Simulation summary

When MnV(P2O7)2 (P1) is calculated with Boltzmann equation in r2SCAN+U, the κC/(κP + κC) at T = 300 K (r2SCAN+U phonon BTE) is 13.18 % and the mean phonon Γ/ω at 300 K (r2SCAN+U BTE) is 1.94 %. We ran Boltzmann equation in r2SCAN+U on ilmenite-type MnSnO3 (R-3) and found that its κC/(κP + κC) at T = 300 K (r2SCAN+U phonon BTE) is 4.00 % and its mean relative phonon linewidth at 300 K (r2SCAN+U) is 1.9 %. When BaCu2O2 (I41/amd) is calculated with Boltzmann equation in r2SCAN+U, the κC/(κP + κC) at T = 300 K (r2SCAN+U phonon BTE) is 10.89 %, the ratio of κph along the most conductive direction to that along the least conductive (300 K, Boltzmann equation, r²SCAN+U) is 1.30, the lattice thermal conductivity along the least conductive direction at 300 K (BTE, r2SCAN+U) is 2.23 W/mK, the mean phonon Γ/ω at 300 K (r2SCAN+U BTE) is 4.30 % and the directionally averaged κL at 300 K (BTE, r2SCAN+U) is 2.68 W/mK. When triclinic Cu3O14V4Zn (P1, No. 1) is calculated with Boltzmann equation in r2SCAN+U, the κC/(κP + κC) at T = 300 K (r2SCAN+U phonon BTE) is 43.00 % and the mean phonon Γ/ω at 300 K (r2SCAN+U BTE) is 5.70 %. When trigonal NiO6TeTi (P-31c, No. 163) is calculated with Boltzmann equation in r2SCAN+U, the κC/(κP + κC) at T = 300 K (r2SCAN+U phonon BTE) is 4.51 % and the mean phonon Γ/ω at 300 K (r2SCAN+U BTE) is 1.78 %. When O3-CrNaO2 (R-3m, No. 166) is calculated with Boltzmann equation in r2SCAN+U, the κC/(κP + κC) at T = 300 K (r2SCAN+U phonon BTE) is 0.65 % and the mean phonon Γ/ω at 300 K (r2SCAN+U BTE) is 0.99 %. We ran Boltzmann equation in r2SCAN+U on Al2MgO4 spinel (Fd-3m, No. 227) and found that its κC/(κP + κC) at T = 300 K (r2SCAN+U phonon BTE) is 3.38 %, its ratio of κph along the most conductive direction to that along the least conductive (300 K, Boltzmann equation, r²SCAN+U) is 1.00, its lattice thermal conductivity along the least conductive direction at 300 K (BTE, r2SCAN+U) is 35.91 W/mK, its mean phonon Γ/ω at 300 K (r2SCAN+U BTE) is 0.77 % and its average κ_lat (r2SCAN+U, 300 K) is 35.91 W/mK. In experiments on it, the thermal conductivity is 0.15 W/(cm K) (spinel, single crystal, 298 K). We ran Boltzmann equation in r2SCAN+U on rocksalt CaO and found that its κC/(κP + κC) at T = 300 K (r2SCAN+U phonon BTE) is 0.53 %, its ratio of κph along the most conductive direction to that along the least conductive (300 K, Boltzmann equation, r²SCAN+U) is 1.00, its smallest principal value of the r2SCAN+U lattice thermal conductivity tensor at 300 K is 28.2 W/mK, its mean phonon Γ/ω at 300 K (r2SCAN+U BTE) is 1.51 % and its directionally averaged κL at 300 K (BTE, r2SCAN+U) is 28.22 W/mK. In experiments on it, the thermal conductivity is 13.9 W/(m K) (ceramic, pore-free). When tetragonal CrCuO6Sb (P4_2nm, No. 102) is calculated with Boltzmann equation in r2SCAN+U, the κC/(κP + κC) at T = 300 K (r2SCAN+U phonon BTE) is 2.92 % and the mean phonon Γ/ω at 300 K (r2SCAN+U BTE) is 1.26 %. When Bi2NiMnO6 (C2/c) is calculated with Boltzmann equation in r2SCAN+U, the κC/(κP + κC) at T = 300 K (r2SCAN+U phonon BTE) is 18.54 % and the mean phonon Γ/ω at 300 K (r2SCAN+U BTE) is 3.39 %. When cubic Fe2HgO4 (Fd-3m, No. 227) is calculated with Boltzmann equation in r2SCAN+U, the κC/(κP + κC) at T = 300 K (r2SCAN+U phonon BTE) is 13.27 % and the mean phonon Γ/ω at 300 K (r2SCAN+U BTE) is 3.46 %. We ran Boltzmann equation in r2SCAN+U on normandite (CaFMnNaO8Si2Ti) and found that its κC/(κP + κC) at T = 300 K (r2SCAN+U phonon BTE) is 41.00 % and its mean relative phonon linewidth at 300 K (r2SCAN+U) is 5.3 %. We ran Boltzmann equation in r2SCAN+U on Na2Mn3O7 (P-1) and found that its κC/(κP + κC) at T = 300 K (r2SCAN+U phonon BTE) is 7.00 % and its mean phonon Γ/ω at 300 K (r2SCAN+U BTE) is 1.40 %. When cubic GeNi4O8Ti (F-43m, No. 216) is calculated with Boltzmann equation in r2SCAN+U, the κC/(κP + κC) at T = 300 K (r2SCAN+U phonon BTE) is 2.00 % and the mean phonon Γ/ω at 300 K (r2SCAN+U BTE) is 1.10 %. We ran Boltzmann equation in r2SCAN+U on triclinic CrMoO7V (P-1, No. 2) and found that its κC/(κP + κC) at T = 300 K (r2SCAN+U phonon BTE) is 18.19 % and its mean phonon Γ/ω at 300 K (r2SCAN+U BTE) is 2.92 %. We ran Boltzmann equation in r2SCAN+U+rVV10 on rhombohedral O6VY3 (R-3, No. 148) and found that its κC/(κP + κC) at T = 300 K (r2SCAN+U phonon BTE) is 12.00 % and its mean phonon Γ/ω at 300 K (r2SCAN+U BTE) is 2.40 %.